First-principles data

compound, space group, case, experiment, functional, remark, result
B2 MnZn, #221, -, "Mn0.50Zn0.50 (alloy, β1, CsCl type, Pm-3m): ordered moment = 3.4 μB (for Mn, canted, total Mn moment, neutron diffraction)", DFT (PBEsol), -, density of states within about 0.4 eV of the Fermi level 0.618 states/eV per atom; largest spin moment on one atom 3.350 μB
Mo₃ReS₄Se₄, #187, +2% biaxial strain parallel to (0001), -, PBE+D3(BJ), -, "density of states within about 0.4 eV of the Fermi level 0.240 states/eV per atom; spin polarisation near the Fermi level 6.75 %; energy relative to the unstrained cell 8.605 meV/atom; mean in-plane stress, positive in tension 3.849 GPa"
Sn₅SbAs₆, #8, -, -, DFT (PBE), -, density of states within about 0.4 eV of the Fermi level 0.396 states/eV per atom
Hf₃Ti₄N₇, #166, at p = 16 GPa, -, SCAN, -, density of states within about 0.4 eV of the Fermi level 0.340 states/eV per atom
Zr₂SnMoTe₈, #10, -, -, DFT-LDA, not the ground state, density of states within about 0.4 eV of the Fermi level 0.567 states/eV per atom; largest spin moment on one atom 0.000 μB
Cd2Sn2S2TeSe, Pmm2, on the lattice of Pb2Sn2S2TeSe, -, LAK, doubtful, density of states within about 0.4 eV of the Fermi level 0.192 states/eV per atom
La₃BiAl₂O₉, #123, -, -, revPBE, doubtful, density of states within about 0.4 eV of the Fermi level 0.290 states/eV per atom
ordered Cd₁.₅Mg₀.₅GeO₃, #99, -, -, rVV10, doubtful, density of states within about 0.4 eV of the Fermi level 0.098 states/eV per atom
MnPtSb, #131, -, -, DFT-LDA, doubtful, density of states within about 0.4 eV of the Fermi level 0.519 states/eV per atom
Ta₃Nb₃CN₅, #99, -, -, r2SCAN meta-GGA, -, density of states within about 0.4 eV of the Fermi level 0.385 states/eV per atom
SiGe5C2, P3m1, -, -, rev-vdW-DF2, -, density of states within about 0.4 eV of the Fermi level 0.306 states/eV per atom
Mo₃ReS₆Se₂, #8, shear strain of +1.5% between the [100] and [010] directions, -, r²SCAN+D3(BJ), -, density of states within about 0.4 eV of the Fermi level 0.258 states/eV per atom; energy relative to the unstrained cell 0.267 meV/atom; shear stress 0.305 GPa
Ga3Al3N5As, Cm, "+2% biaxial strain in the (010) plane, other dimensions held", -, DFT (PBE), -, "density of states within about 0.4 eV of the Fermi level 0.055 states/eV per atom; energy relative to the unstrained cell 9.355 meV/atom; mean in-plane stress, positive in tension 5.707 GPa"
HfTi2VO8, P2, -1% uniaxial strain along [010], -, DFT-LDA, doubtful, density of states within about 0.4 eV of the Fermi level 0.276 states/eV per atom; spin polarisation near the Fermi level 78.88 %
InBN2, Cm, at 12 GPa, -, rev-vdW-DF2, -, density of states within about 0.4 eV of the Fermi level 0.078 states/eV per atom
NbW₃S₇Se, #156, -0.8% axial strain in the [11-20] direction, -, GFN1-xTB (tight binding), -, "density of states within about 0.4 eV of the Fermi level 0.252 states/eV per atom; energy relative to the unstrained cell 0.538 meV/atom; uniaxial stress, positive in tension -1.361 GPa"
Mo5B2Si, I4/mcm, at 7.5 GPa, -, DFT (PBEsol), -, density of states within about 0.4 eV of the Fermi level 0.603 states/eV per atom
Cd₃SnTe₄, #139, -, -, r2SCAN meta-GGA, -, density of states within about 0.4 eV of the Fermi level 0.197 states/eV per atom
ordered W₀.₅Mo₀.₅N, #156, -, -, DFT (PBEsol), -, density of states within about 0.4 eV of the Fermi level 0.460 states/eV per atom; energy relative to the P-6m2 order with 12% unlike pairs -1.296 meV/atom
TaW₂Mo₂C₅, #156, ordered P3m1 structure with 7% unlike-atom pairs, -, r2SCAN meta-GGA, -, density of states within about 0.4 eV of the Fermi level 0.277 states/eV per atom
NiMn, #38, at p = 10 GPa, -, r²SCAN+rVV10, -, density of states within about 0.4 eV of the Fermi level 0.918 states/eV per atom; largest spin moment on one atom 2.954 μB
ZrTi₂NbSi₈, #6, +2% axial strain in the [100] direction, -, DFT (PBE), -, "density of states within about 0.4 eV of the Fermi level 0.372 states/eV per atom; energy relative to the unstrained cell 3.521 meV/atom; uniaxial stress, positive in tension 3.701 GPa"
TaNbN2, Amm2, -, -, vdW-DF-cx, -, density of states within about 0.4 eV of the Fermi level 0.093 states/eV per atom
NbSSe, #164, ordered P-3m1 structure with 15% unlike-atom pairs, -, PBE+D3(BJ), doubtful, density of states within about 0.4 eV of the Fermi level 0.704 states/eV per atom
NbSn₃S₈, #187, -, -, PBE+D3(BJ), doubtful, density of states within about 0.4 eV of the Fermi level 0.303 states/eV per atom
simple cubic Sb, -, initially R-3m, -, vdW-DF, -, density of states within about 0.4 eV of the Fermi level 0.559 states/eV per atom
Si₆C₅Ge, #156, -, -, r2SCAN meta-GGA, doubtful, density of states within about 0.4 eV of the Fermi level 0.135 states/eV per atom
rutile MoO₂, #136, -, -, revPBE, -, density of states within about 0.4 eV of the Fermi level 0.372 states/eV per atom
La3YFe4O12, Im-3m, -, -, DFT (PBEsol), -, density of states within about 0.4 eV of the Fermi level 0.464 states/eV per atom; spin polarisation near the Fermi level -61.69 %; largest spin moment on one atom 2.417 μB
cubic CuRh₂O₄, -, "+1.5% strain along the [110] axis, no transverse cell relaxation", -, AM05, doubtful, density of states within about 0.4 eV of the Fermi level 0.657 states/eV per atom; spin polarisation near the Fermi level -18.24 %
ZrTaCu2, P4mm, -, -, DFT (PBEsol), -, density of states within about 0.4 eV of the Fermi level 0.878 states/eV per atom
Zr3TiN2, Pm, -, -, rev-vdW-DF2, -, density of states within about 0.4 eV of the Fermi level 0.537 states/eV per atom